Simulation summary

| Compound | Functional | Height of Pd relative to the top atomic plane of the clean surface [Å] | off-centre displacement of the palladium atom [Å] | Pd–Mo nearest-neighbour distance [Å] | Bader effective charge of Pd [e] | Maximum host-atom displacement Δr_max [Å] |
|---|---|---|---|---|---|---|
| substitutional Pd atom in the top layer of Mo(100) | rev-vdW-DF2 | 0.04 | 0.22 | 2.71 | -0.69 | 0.25 |